First-principles data

compound  system  functional  remark  result
interstitial O in amorphous In2O3  at a site where it rests at charge 0 as a peroxide ion, with O bonded to In at 2.17 Å, In at 2.46 Å, In at 2.46 Å, and O bonded to In at 2.12 Å, In at 2.22 Å, Fermi level at the conduction band minimum, against ½O2  r²SCAN  a learned potential made the glass; not checked against measurements, and a related check on crystals missed; a single hole may be bound too weakly; one site in one model; may include the glass's own relaxation  energy required to form the defect in charge state -1 0.19 eV
V_Ga near the interface of pseudomorphic Al<sub>0.25</sub>Ga<sub>0.75</sub>N on GaN(0001)  GaN/Al<sub>0.25</sub>Ga<sub>0.75</sub>N, Ga-polar (0001) GaN at interface 1, 3.6 Å into GaN, 4×N coordination, E<sub>F</sub> at VBM of GaN, against α-Ga  HSE  one site in one model; a hybrid's energy for a metal is a doubtful reference; not checked against measurements  formation energy of the 0 charge state 7.85 eV; formation energy of the -1 charge state 9.24 eV; formation energy of the -2 charge state 11.06 eV; formation energy of the -3 charge state 13.27 eV
V_Ge near the SiO<sub>2</sub>/Ge(001) interface  distance to interface 1: 3.4 Å, within Ge, site coordination: 4 Ge, Fermi level: Ge VBM, reference phase: Ge  HSE  one site in one model; a nearby site is lower; a lower state of another sort isn't counted; not converged with the cell's size; not checked against measurements  formation energy of the 0 charge state 3.24 eV
CH<sub>2</sub>C(CH)O on η2-CuAl(001) with mixed Al/Cu termination (cell axes ordered b < c < a)  -  rev-vdW-DF2  this method missed its lab check  E<sub>form</sub> (ref. CH<sub>4</sub>(g), H<sub>2</sub>O(g), H<sub>2</sub>(g)) 2.20 eV